{"formula": "monoclinic HfO2", "sg": "P21/c", "case": "C on O's site next to La on Hf's site, on the O site with 4 Hf neighbours at a mean 2.20 Å, net spin 1 μB at charge -2 and 0 μB at charge -3, in a metastable form at charge -3", "xc": "DFT (r2SCAN)", "remark": "the pair isn't bound at some charges; such values missed their lab check", "relaxation energy (charge -2, from the geometry of charge -3) [eV]": 0.90, "Huang Rhys factor (charge -2, from the geometry of charge -3)": 27, "effective phonon energy (charge -2, along the -2/-3 configuration coordinate) [meV]": 26, "relaxation energy (charge -3, from the geometry of charge -2) [eV]": 0.88, "Huang Rhys factor (charge -3, from the geometry of charge -2)": 26, "effective phonon energy (charge -3, along the -2/-3 configuration coordinate) [meV]": 26}
{"formula": "rocksalt magnesium oxide", "case": "Cr_Mg defect, spin state with total moment 2 μB for defect charge +2 and 3 μB for defect charge +1", "xc": "HISS", "remark": "such values missed their lab check", "relaxation energy (charge +2, from the geometry of charge +1) [eV]": 1.27, "Huang Rhys factor (charge +2, from the geometry of charge +1)": 16, "effective phonon energy (charge +2, along the +2/+1 configuration coordinate) [meV]": 76, "relaxation energy (charge +1, from the geometry of charge +2) [eV]": 1.33, "Huang Rhys factor (charge +1, from the geometry of charge +2)": 17, "effective phonon energy (charge +1, along the +2/+1 configuration coordinate) [meV]": 74}
{"formula": "4H-SiC", "sg": "P63mc", "case": "Mg on Si's site next to a vacancy of Si, on the quasi-cubic site of Si and the quasi-cubic site of Si, net spin 1 μB at charge +1 and 0 μB at charge 0", "xc": "DFT (r2SCAN)", "remark": "the spin is unsure; may be a broken-symmetry spin state; the same atoms are lower as another defect; such values missed their lab check", "relaxation energy (charge +1, from the geometry of charge 0) [eV]": 0.21, "Huang Rhys factor (charge +1, from the geometry of charge 0)": 3.4, "effective phonon energy (charge +1, along the +1/0 configuration coordinate) [meV]": 47, "relaxation energy (charge 0, from the geometry of charge +1) [eV]": 0.30, "Huang Rhys factor (charge 0, from the geometry of charge +1)": 4.4, "effective phonon energy (charge 0, along the +1/0 configuration coordinate) [meV]": 57}